## antimony-doped tetragonal ZrO2 (space group P42/nmc) with Sb on 6.25% of its cation sites and compensating vacancies on 1.56% of its O sites, fully relaxed Zr30Sb2O63 supercell, one special quasi-random structure
LDA results
remark: not checked against measurements
mean optical permittivity: 5.75

## bare W(110) surface, Cl atom (bonded to 3 W of the surface; one of 4 alike) of the adsorbed product of the step MoCl3* → MoCl2* + Cl* (earlier: MoCl5 dissociates at its bond to Cl, then the fragment gives Cl to the face), adsorbed at a surface density of 0.88 × 10¹⁴ per cm²
r²SCAN ΔSCF on r²SCAN+rVV10 geometries results
remark: not checked against measurements; one Cl had left the Mo atom beforehand, which the equation doesn't show; the product may have lower forms
core-level Cl 2p3/2 binding-energy shift (relative to Cl bonded to H in gaseous HCl, after adding the adsorbate-free surface's work function): -3.02 eV
initial-state part of the Cl 2p3/2 shift (relative to Cl bonded to H in gaseous HCl, after adding the adsorbate-free surface's work function): 1.40 eV
final-state (screening) part of the Cl 2p3/2 shift (relative to Cl bonded to H in gaseous HCl, after adding the adsorbate-free surface's work function): -4.42 eV

## fully strained (unrelaxed in-plane) epitaxial Ti layer on V(100), 3-ML overlayer
r²SCAN+rVV10 results
remark: the program warned about an electronic state; the slab's magnetism may be an artefact
work function: 4.07 eV
shortest distance from the first layer to substrate V: 2.68 Å
magnitude of the top layer's Hirshfeld spin moment per atom: 0.86 μB
top layer's d-band centre relative to the Fermi level: 1.13 eV

## formation of MoO2(HBr)(NH)Br* from MoO2(NH2)Br2* on the Mo/N-terminated (001) surface of β-Mo2N
harmonic transition-state theory on rev-vdW-DF2 results
remark: this method missed its lab check on barriers
log10 of the forward rate constant in s⁻¹ (200 °C): -1.4
log10 of the forward rate constant in s⁻¹ (300 °C): 1.2
log10 of the forward rate constant in s⁻¹ (400 °C): 3.0
log10 of the backward rate constant in s⁻¹ (300 °C): 12.5

## OH- and NH-terminated β-Si3N4(0001) (6.0 OH/nm², 6.0 NH/nm²), reaction O-H* + Hf(NMe2)4 → O-Hf(NMe2)3* + HNMe2 (Hf(NMe2)4 = tetrakis(dimethylamido)hafnium), in-plane cell area 1.50 nm²
r²SCAN+rVV10 results
remark: not checked against measurements; the slab has a lower form
reaction energy (from the separated reactants to the adsorbed products): -1.91 eV
reaction energy (from the separated reactants to the separated products): -1.59 eV
desorption energy of the gaseous product: 0.32 eV

## OH-terminated amorphous SiO2 (4.1 OH nm⁻²), reaction [C2H3O2]* + Mo(cht)(CO)3 → [C2H3O2]Mo(cht)(CO)2* + CO (Mo(cht)(CO)3 = tricarbonyl(cycloheptatriene)molybdenum) at a full inhibitor layer of acetic acid (bound by AcOH + OH* → C2H3O2* + H2O; 3.4 per nm²), in-plane cell area 1.45 nm²
r²SCAN+rVV10 results
remark: not checked against measurements; an unconfirmed saddle; one patch of a glass that a learned potential made; the slab has a lower form
transition-state energy (relative to the separated reactants): 0.81 eV
activation barrier (from the adsorbed state): 1.56 eV

## nickel disilicide (NiSi2) [Fm-3m], randomly distributed P_Si substitutional defects, c = 5.8/100 per lattice site, or 9% relative to Si sites only
PBEsol results
density: 4.87 g/cm³
volume change from the perfect crystal with as many sites (uncertain by 0.5 points or more): 0.4 %

## polar orthorhombic HfO2 with Si substituting for 3.12% of the cations, zero stress, single Hf31SiO64 SQS, single domain, axis 1 ∥ long axis, axis 3 ∥ P (fluorite reference)
HSE06 results
remark: not checked against measurements
piezoelectric constant e33: -1.52 C/m²
piezoelectric constant e31: -2.34 C/m²
piezoelectric constant e32: -1.45 C/m²
piezoelectric constant e15: -0.54 C/m²
piezoelectric constant e24: 0.69 C/m²

## clean Si(001)-2×1 at an in-plane strain of +1.5%, reaction N (adatom) + Si (top layer) → N (top layer) + Si (adatom) (an adatom's exchange into the top layer), in-plane supercell area 2.44 nm²
RPBE//r²SCAN+rVV10 results
remark: not checked against measurements; its electronic state is in doubt
activation barrier: 1.09 eV
reverse barrier (from an intermediate): 0.73 eV

## bare monoclinic ZrO2(-111), F atom (bonded to 2 Zr of the surface) of reacted hexafluorobutadiene (split into C4F4 (on O and Zr) and 2 × F (on Zr)), coverage 0.75 per nm²
PBEsol ΔSCF on r²SCAN+rVV10 geometries results
remark: not checked against measurements; other products may be lower
core-level F 1s binding-energy shift (relative to F bonded to C in gaseous C4F6, 1.35 Å from its heavy neighbour): -4.64 eV

## amorphous HfO2 with 6.7 OH per nm², reaction [C5H7O2]* + Hf(NEtMe)4 → NEtMe* + [C5H7O2]Hf(NEtMe)3* (Hf(NEtMe)4 = tetrakis(ethylmethylamido)hafnium) at a full inhibitor layer of acetylacetone (enol) (bound by Hacac + OH* → C5H7O2* + H2O; 3.3 per nm²), 1.19 nm² cell
rev-vdW-DF2//r²SCAN+rVV10 results
remark: not checked against measurements; a higher saddle may lie on the way; an unconfirmed saddle; one patch of a glass that a learned potential made
transition-state energy (relative to the separated reactants): 1.90 eV

## Al3Ni2 [P-3m1], chemical (antisite) disorder, long-range atomic order 0.90, ordered limit 1, random limit 0
PBEsol results
root-mean-square displacement of the atoms from their lattice sites: 0.11 Å
largest principal strain against the perfect crystal at equal volume (in any cell, uncertain by up to 2 points): 0.2 %